Computed values

When BaCaRu$_2$O$_6$ (space group Pmn2$_1$) (pressure: 7.5 GPa) is calculated with MGGAC, the N(E) within ~0.4 eV of E$_F$ is 0.798 states/eV per atom.
When Ti$_2$ZrMoSe$_8$ (space group C2/m) is calculated with LDA, the N(E) within ~0.4 eV of E$_F$ is 0.541 states/eV per atom, the spin polarization around the Fermi energy is 6.57 % and the largest single-site spin moment (m$_{max}$) is 0.716 μ_B.
When ZrTaSn$_2$S$_8$ (space group P2/m) (fixed ZrTaSn$_2$Se$_8$ cell) is calculated with rev-vdW-DF2, the N(E) within ~0.4 eV of E$_F$ is 0.259 states/eV per atom.
We ran mBEEF on NbV$_3$Rh$_{12}$ (space group Im-3m) and found that its N(E) within ~0.4 eV of E$_F$ is 0.597 states/eV per atom.
We ran HSE12s on TaTiNbW$_4$Cr (space group Cm) and found that its N(E) within ~0.4 eV of E$_F$ is 0.720 states/eV per atom.
We ran MS-B86bl on Hf$_3$Zr$_6$Ti$_3$Fe$_2$Se$_4$ (space group P31m) (pressure: 3 GPa) and found that its N(E) within ~0.4 eV of E$_F$ is 0.749 states/eV per atom.
We ran GGA-PBEsol on indium(I) selenide (In$_2$Se) (space group Pnnm) (pressure: 8 GPa) and found that its N(E) within ~0.4 eV of E$_F$ is 0.293 states/eV per atom.
We ran OFR2 on AsO (space group Cmc21) (at 4.5 GPa) and found that its N(E) within ~0.4 eV of E$_F$ is 0.229 states/eV per atom.
When Ti$_4$CoCu$_8$Al$_3$ (space group P4/mmm) (pressure: 4 GPa) is calculated with optB88-vdW, the N(E) within ~0.4 eV of E$_F$ is 0.758 states/eV per atom, the spin polarization around the Fermi energy is -10.36 % and the largest single-site spin moment (m$_{max}$) is 1.217 μ_B.
When C₆H₁₂AgN₂O₈ (space group No. 2) is calculated with HSE06+D3(BJ), the N(E) within ~0.4 eV of E$_F$ is 0.096 states/eV per atom.
We ran HISS on Ba3HfZr2P6 (space group C2/m) and found that its N(E) within ~0.4 eV of E$_F$ is 0.073 states/eV per atom.
When Ta$_3$Au$_3$Zn$_3$Al$_2$Ga (space group P-1) is calculated with optB88-vdW, the N(E) within ~0.4 eV of E$_F$ is 0.410 states/eV per atom.
We ran rMS-RPBEl on Pb2Si5C4Ge3 (space group R3m) (at 1 GPa) and found that its N(E) within ~0.4 eV of E$_F$ is 0.186 states/eV per atom.
We ran mBEEF on LuSc$_5$Se$_4$Te$_4$ (space group P-1) and found that its N(E) within ~0.4 eV of E$_F$ is 0.458 states/eV per atom.
When Sc$_3$UCo$_6$Ge$_2$ (space group P3m1) (+1% (0001) biaxial strain) is calculated with r²SCAN, the N(E) within ~0.4 eV of E$_F$ is 0.944 states/eV per atom, the elastic strain energy is 2.429 meV/atom and the mean biaxial stress (tension positive) is 2.652 GPa.
We ran GGA-PBEsol on ScAu$_2$O$_4$ (space group I4$_1$/a) and found that its N(E) within ~0.4 eV of E$_F$ is 0.514 states/eV per atom.